Simulation summary

1. BaNa4As2 (R-3m, No. 166), +2% biaxial strain parallel to (10-10): DFT (PBEsol) calculated smallest direct gap 0.442 eV